{"formula": "monoclinic CdPb3Se4", "sg": "C2/m", "case": "ε_biax = -2.25% in the (010) plane", "xc": "PBEsol", "remark": "doubtful", "static k value": 83.1}
{"formula": "hexagonal AsTeCl", "sg": "P63mc", "xc": "HSE06+D3(BJ)", "calculated energy band gap [eV]": 1.59}
{"formula": "tetragonal SnRb2Cl4Br2", "sg": "I4/mmm", "xc": "PBEsol", "⟨ε∞⟩": 3.159, "directionally averaged long-wavelength refractive index": 1.777}
{"formula": "Cs2AuAs", "sg": "Cmcm", "case": "+0.75% biaxial strain in the (001) plane", "xc": "mBJ", "calculated min. direct gap [eV]": 1.576}